Crystal & Case & Functional & Remark & Transition level above valence band of amorphous InGaZnO4 (+3/+2) [eV] \\
\hline
O-site N near the a-SiO2/a-InGaZnO4 interface & 6.5 Å into the amorphous InGaZnO4 from interface 1 & DFT-r2SCAN & one site in one model; a metastable level in HSE06; the glass itself may hold the carrier; includes a wider rearrangement of the stack; an unsure charge correction; the same calculation in HSE06 missed its lab check & 1.06 \\